{"formula": "S₃SbY", "sg": "P2₁/m, #11", "case": "holes", "xc": "r2SCAN+SOC", "remark": "The undoped crystal's own electrons and holes change the coefficient by 10 μV/K or more up to 10¹⁸ per cm³ at 900 K, and the second set's often at heavier doping and lower temperature too. Those values hang on the gap, and on giving electrons and holes the same relaxation time. r2SCAN usually makes a gap too narrow. HSE06 gives these bands a gap of 1.36 eV", "Seebeck coefficient at 600 K (doping 1e+18 per cm³) [μV/K]": 602, "Seebeck coefficient at 600 K (doping 1e+19 per cm³) [μV/K]": 406, "Seebeck coefficient at 600 K (doping 1e+20 per cm³) [μV/K]": 223, "Seebeck coefficient at 600 K (doping 1e+21 per cm³) [μV/K]": 73}
{"formula": "CaNNbO₂", "sg": "Pmc2₁, #26", "case": "electron transport", "xc": "HSE06+SOC", "Seebeck coefficient at 600 K (doping 1e+18 per cm³) [μV/K]": -719, "Seebeck coefficient at 600 K (doping 1e+19 per cm³) [μV/K]": -521, "Seebeck coefficient at 600 K (doping 1e+20 per cm³) [μV/K]": -327, "Seebeck coefficient at 600 K (doping 1e+21 per cm³) [μV/K]": -147}
{"formula": "Br₆CaRb₄", "sg": "R3̄c, #167", "case": "electron transport", "xc": "HSE06+SOC", "Seebeck coefficient at 600 K (doping 1e+18 per cm³) [μV/K]": -453, "Seebeck coefficient at 600 K (doping 1e+19 per cm³) [μV/K]": -259, "Seebeck coefficient at 600 K (doping 1e+20 per cm³) [μV/K]": -98}
{"formula": "CaNb2O4", "sg": "Pbcm", "case": "holes", "xc": "r2SCAN+SOC", "Seebeck coefficient at 600 K (doping 1e+18 per cm³) [μV/K]": 540, "Seebeck coefficient at 600 K (doping 1e+19 per cm³) [μV/K]": 344, "Seebeck coefficient at 600 K (doping 1e+20 per cm³) [μV/K]": 162, "Seebeck coefficient at 600 K (doping 1e+21 per cm³) [μV/K]": 51}